First-principles data

At the derived from the RPA on formation and cohesion (on r²SCAN's orbitals) level, Sc2Sn in P-62m shows a formation energy of a compound per Sn atom by the RPA of -1.59 eV.